Simulation summary

Task: estimate the HSE06 on r2SCAN geometries result for a Ga atom (bonded to 4 O at 1.83 to 1.88 Å) (the 2nd highest in coupling of 3 such) in amorphous gallium zinc oxide with an atomic Ga:Zn ratio of 1:1 (non-defective cell, melt-quench realization 6) (remark: such values missed their lab check; a learned potential made the glass).
Answer: ⁷¹Ga NMR quadrupolar coupling parameter C_Q -11.4 MHz

Task: estimate the ωB97M-V/C-PCM//B3LYP-D4 result for the aqueous oxidation of the Ge-Ge bond of GeH3-GeH3 (a cluster model of germanium) by H2O2 with HF (3 further explicit waters, etchant at 1 mol/L, its parts already together, one-step oxidation) (remark: this method missed its lab check; B3LYP-D4 and ωB97M-V disagree, so the saddle may be misplaced; probably too high, as this functional overestimates saddles with a long O-O bond; ωB97M-V's barriers for Ge and SiGe are far above those from measured etch rates).
Answer: largest free energy barrier at 25 °C measured from the reactants or any preceding minimum 172.3 kJ/mol and log10(k$_{Eyring}$/s⁻¹) per bond at 25 °C with 1 mol/L pre-associated etchant -17.4

Task: estimate the PBEsol on HSE06 geometries result for Ba on Hf's site next to a vacancy of O in monoclinic HfO2 (P21/c) (charge +1, spin 1/2, on the O site with 3 Hf at a mean 2.08 Å, about C1 symmetry, nucleus: Hf with 7 O at 2.05 to 2.26 Å, 2.25 Å from the atom with the most spin) (remark: this charge is never the stable one).
Answer: Voronoi atomic spin population ρ -0.006 electrons

Task: estimate the r2SCAN+rVV10 result for the DMATMS/Ru(10$\bar{1}$0) adsorption system with a bare substrate surface (intact molecule, surface coverage 1.09 nm^-2) (remark: at best metastable, as a reacted form is lower in r2SCAN+rVV10).
Answer: surface deformation energy 0.06 eV, distortion energy of the adsorbate, E$_{dist}$,ads 0.28 eV, adsorbate-slab interaction energy, excluding deformation energies -2.28 eV and nonlocal correlation contribution to the adsorption energy (dispersion) -0.78 eV

Q: What does r2SCAN+rVV10 give for an O atom (in CH3O3S; bonded to S, and to Ga of the surface) of the adsorbed product of the step OH* + MeSO3H → O3SMe* + H2O on hydroxylated β-Ga2O3(010), with 5.8 terminal OH and 5.8 bridging OH per nm² (coverage 0.73 per nm²) (remark: the product may have lower forms)?
A: The length of the O–S bond is 1.51 Å, the oxygen–gallium bond distance to the surface is 1.93 Å and the Δz above the uppermost heavy atom of the adsorbate-free surface is -0.2 Å.

Q: What does HSE06 on r2SCAN geometries give for an H atom (neighbours Ga at 1.61 Å (which has 3 O), Zn at 1.91 Å (3 O); nearest O at 2.62 and 2.70 Å) at an O vacancy holding one H (charge +1; as H on metal; the missing O was bonded to 2 Ga and 1 Zn; nearest metals Ga at 2.1 Å, Zn at 2.3 Å, Ga at 2.4 Å, Ga at 3.0 Å and Zn at 3.2 Å) in amorphous gallium zinc oxide with an atomic Ga:Zn ratio of 1:2 (remark: such values missed their lab check, which had only other elements; a learned potential made the glass; includes a lasting rearrangement of the glass)?
A: The NQCC C_Q for ²H is 0.057 MHz and the EFG asymmetry parameter η is 0.54.

Task: estimate the LDA result for Lu-doped antipolar orthorhombic Pbca ZrO$_2$ with 6.25% Lu on the cation sites and 1.56% charge-compensating O vacancies on the O sites (in-plane lattice fixed to the polar phase's (111) plane at -2% biaxial strain, most stable orientation of this phase, one Zr$_{30}$Lu$_2$O$_{63}$ special quasirandom structure) (remark: not checked against measurements).
Answer: shortest pseudocubic lattice parameter 4.963 Å, intermediate pseudocubic lattice parameter 5.023 Å and largest pseudocubic lattice parameter 5.174 Å

Q: What does rev-vdW-DF2 give for the band of the symmetric Mo-C stretch of CH3 bonded to three Mo (mixed with the rock of CH3 bonded to three Mo; one mode per cell) at the reacting site after the step GaMe3 → GaMe2* + Me* on Mo(110) with no preadsorbed species (cell area 1.1 nm²) (remark: the product may have lower forms)?
A: The average bond length for the stretching mode is 2.356 Å.